Calculated properties

DFT (r2SCAN) run on Ti2Rh (I4/mmm), at 10 GPa finished: volumetric strain = -5.101 %
hybrid DFT (HSE06) run on ordered Na0.5Li0.5ScS2 (P3m1), at 8 GPa finished: volumetric strain = -10.50 %
DFT (PBEsol) run on TiMn2Fe5 (I4/mmm), at 10 GPa (remark: doubtful) finished: volumetric strain = -4.620 %
HSE06+D3 run on N (Immm), at 6 GPa finished: volumetric strain = -35.06 %
DFT (r2SCAN) run on ZrNiGe (P4/nmm), at 10 GPa finished: volumetric strain = -5.563 %
r2SCAN+D3(BJ) run on CTe2 (P4_2/mnm), at 2 GPa finished: volumetric strain = -15.43 %
HSE06+D3 run on COTe (R3m), at 2 GPa finished: volumetric strain = -21.73 %
DFT (r2SCAN) run on Pt3Cu4 (R3m), at 1.5 GPa finished: volumetric strain = -0.708 %
DFT (PBEsol) run on HgPbSSe (P2/m), at 1.5 GPa (remark: doubtful: the reference from which the result counts may be unsound) finished: volumetric strain = -29.52 %
hybrid DFT (HSE06) run on CsAuSe2 (P4/mbm), at 2 GPa finished: volumetric strain = -8.521 %
DFT (PBEsol) run on CoPd4Zn (P4/mmm), at 12 GPa finished: volumetric strain = -5.266 %
DFT (PBEsol) run on MgScTi4Co6 (I4/mmm), at 5 GPa finished: volumetric strain = -3.152 %